When one impact of a neutral 25 eV Ne atom on monoclinic HfO2(-111) after fluorination to a coverage of 18.3 F/nm² (incident along the surface normal, on a trajectory passing 1.14 Å from the F atom 1.0 Å above the top and 1.30 Å from the Hf atom 0.5 Å below the top, substrate at 0 K) is calculated with RPBE on r²SCAN geometries (remark: not checked against measurements; one trajectory, not a mean), the permanent energy change from the Ne impact (relaxed slab with the Ne and any ejected species at rest, vs. untouched slab and free projectile) is 3.14 eV.